Computed values

formula & space group & system & theory & remark & lowest principal value of the elastic dipole difference, saddle point minus orientation-averaged ground state (positive = expansive) [eV] & middle eigenvalue of ΔP = P$_{saddle}$ − ⟨P$_{ground}$ state⟩, with ⟨ ⟩ the average over orientations (positive for lattice expansion) [eV] & largest principal value of the saddle-point elastic dipole tensor relative to the orientationally averaged ground-state dipole tensor (positive for lattice expansion) [eV] \\
\hline
β-Ga2O3 & C2/m & Pt migration by the interstitial mechanism, path: the lowest for long-range travel along one line, charge 0 & DFT-PBEsol & not checked against measurements & -1.4 & 2.4 & 6.1 \\